Computed values

W(110) [Im3̄m]/HfO₂(100) [Pca2₁] stack, lattice match 2
functional: r2SCAN+rVV10
remark: this method failed a lab check: work of separation
work of separation: 2.23 J/m²

BeF₂(101̄0) [P3₁21]/Al₂O₃(011̄2) [R3̄c] stack
functional: r2SCAN+rVV10
work of separation: 2.31 J/m²
shortest distance across: 1.56 Å
interface dipole: 1.12 eV

CoAsS(120) [Pca2₁]/CuGaSe₂(101) [I4̄2d] stack
functional: r2SCAN+rVV10
work of separation: 0.852 J/m²
shortest distance across: 2.19 Å
interface dipole: -0.0142 eV

LiI(110) [Fm3̄m]/Si₂CN₄(100) [Aea2] stack
functional: r2SCAN+rVV10
work of separation: 0.491 J/m²
shortest distance across: 1.98 Å
interface dipole: -0.213 eV

Cu₂ZnGeSe₄(103) [I4̄2m]/K₃P(0001) [P6₃/mmc] stack, lattice match 3
functional: r2SCAN+rVV10
work of separation: 1.06 J/m²
shortest distance across: 2.14 Å
interface dipole: 2.37 eV

NiSi(011) [Pnma]/MgSiN₂(100) [Pna2₁] stack
functional: r2SCAN+rVV10
remark: this method failed a lab check: work of separation
work of separation: 2.79 J/m²

P63/mmc Ti3SiC2(10-12) on Fm-3m Al(100)
functional: r2SCAN+rVV10
work of separation: 2.68 J/m²
shortest distance across: 1.98 Å
contact potential: 0.268 eV

LaZn₅(101̄0) [P6/mmm]/TaN(100) [Fm3̄m] stack, lattice match 2
functional: r2SCAN+rVV10
work of separation: 1.74 J/m²
shortest distance across: 2.55 Å
contact potential: -0.0547 eV

YbIn(110) [Pm3̄m]/CoSi₂(110) [Fm3̄m] stack
functional: r2SCAN+rVV10
work of separation: 2.98 J/m²
shortest distance across: 2.74 Å
contact potential: -1.33 eV

Ni₃S₂(101̄1) [R32]/Ru₂B₃(101̄2) [P6₃/mmc] stack
functional: r2SCAN+rVV10
work of separation: 2.39 J/m²
shortest distance across: 1.95 Å
contact potential: -0.217 eV

P63/mmc BN(0001) on Fm-3m PbSe(100), fit 4
functional: r2SCAN+rVV10
work of separation: 0.363 J/m²
shortest distance across: 3.54 Å
interface dipole: -0.222 eV

NbSb₂(101̄) [C2/m]/Bi(011̄2) [R3̄m] stack
functional: r2SCAN+rVV10
work of separation: 0.578 J/m²
shortest distance across: 3.04 Å
contact potential: 0.853 eV

interface between Pt(001) and fluorite-type CdF₂(110)
functional: r2SCAN+rVV10
remark: this method failed a lab check: a work of adhesion's change between two substrates
work of separation: 1.06 J/m²
work of adhesion (at most twice the metal's surface energy): 1.06 J/m²
contact angle: 125 degrees

Ti₅Si₄(101) [P4₁2₁2]/PtSn₂(110) [Fm3̄m] stack
functional: r2SCAN+rVV10
work of separation: 2.30 J/m²
shortest distance across: 2.33 Å
contact potential: -0.112 eV

Co₂FeGa(110) [Fm3̄m]/W(110) [Im3̄m] stack
functional: r2SCAN+rVV10
work of separation: 5.15 J/m²
shortest distance across: 2.51 Å
contact potential: -0.255 eV

F-43m AgI(110) on F-43m NdPdBi(110)
functional: r2SCAN+rVV10
work of separation: 1.30 J/m²
shortest distance across: 2.83 Å
interface dipole: 1.07 eV